Calculated properties

formula & symmetry & case & method & remark & result \\
\hline
rearranged form of bare monoclinic ZrO2(001), after adsorbing 16.8 HF per nm² & - & removal of one surface atom as H2O(g), 1.07 nm² cell & rev-vdW-DF2//r²SCAN+rVV10 & not checked against measurements; a rebuilt layer, which a real surface needn't reach; an upper bound & lowest removal energy found among the sites, with any ligands supplied by the surface 1.03 eV \\
TiSi₂ (titanium disilicide) & Cmcm & vanadium diffusion by exchange with a vacancy, on Ti's site, paired with a vacancy of Ti, axes a < c < b, rich limits set by the pure elements or spontaneous vacancies, ignoring other compounds & optB86b-vdW on r²SCAN geometries & the same calculation in r2SCAN missed its lab check; an upper bound; diffusion in real samples may be far faster & diffusion activation energy at the equilibrium vacancy concentration under Ti-rich conditions 7.38 eV; diffusion activation energy at the equilibrium vacancy concentration under Si-rich conditions 5.69 eV \\
diamond-cubic Ge & Fd-3m & S on Ge's site next to Si on Ge's site, at the measured lattice, charge +1, spin 1/2, about Cs symmetry, nucleus: Ge with 4 Ge at 2.42 to 2.44 Å, 2.42 Å from the atom with the most spin & r²SCAN on HSE06 geometries & - & Voronoi atomic spin population ρ 0.035 electrons \\
IrAl(110)/SiO₂(0001) coincidence interface (α-quartz, O-terminated), Al on Ir site & - & one antisite atom per 1.27 nm², matched at 10:6 surface cells, rotated by 0°, SiO2 strained by 1.4% and -0.6% & DFT (PBEsol) & not checked against measurements; an idealized interface, with no sites tried inside the SiO2; the partner has distorted & minimum segregation energy over all sites, relative to a substitutional site in bulk IrAl (negative if bound) -4.90 eV \\
hydroxylated monoclinic HfO₂(1̄11) with terminal and bridging OH densities of 2.3 and 2.3 nm⁻² respectively & - & band of the C-H stretch of CH3 bonded to C (the lower in wavenumber of 2 such; one mode per cell) at the reacting site after the step O-H* + AlEt3 → O-AlEt2* + C2H6, 1.3 nm² cell & DFT (PBEsol) & such values missed their lab check in r2SCAN+rVV10; the product may have lower forms & vibrational frequency in the harmonic approximation 2862 cm^-1 \\
hydrogenated amorphous silicon-carbon alloy (a-SiC:H) with 42 at.% H (model composition Si₄₀C₄₄H₆₀) & - & one Xe atom, at one cell's bottleneck, in a ring of 9 Si and 9 C atoms, centred 1.31 Å from the nearest atom of the undisturbed glass, closest contact Xe to H 2.27 Å & rev-vdW-DF2 on r²SCAN+rVV10 geometries & not checked against measurements; the glass is a bond-switching model & permeation energy barrier ΔE_perm (top of the easiest pathway through the glass, with the free gas as zero) 3.58 eV; migration barrier from the lowest-energy site to the highest saddle point on the most favorable path through the glass 3.97 eV \\
free-standing (0001) La₂O₃ slab (hexagonal, P-3m1) comprising 6 cation layers & - & indexed on a 3.9 × 3.9 × 6.1 Å cell, 2×2 cell, bare, doped with 1 Si for La and 1 N for O per 53 Å² cell, dopants in the outermost cation layer & one-shot HSE06 on r²SCAN+rVV10 orbitals and geometries & not checked against measurements; includes a lasting rearrangement of the host; the k-mesh can miss a band edge & ionization energy of the surface near the dopants 4.57 eV; ionization energy I of the face farther from the dopants 5.03 eV; dopant-side electron affinity 0.88 eV; electron affinity Eea of the film face away from the dopants 1.34 eV; calculated energy band gap (counting any surface states) 3.69 eV \\
O-doped InN (P63mc, 1.39% of N sites substituted, 4.5×10²⁰ cm⁻³) & - & periodic array of neutral dopants, at the undoped r2SCAN lattice, no spin-orbit coupling & DFT (r2SCAN) & not checked against measurements & Fermi level referenced to the CBM in the charged, jellium-compensated undoped cell with as many conduction electrons 1.255 eV \\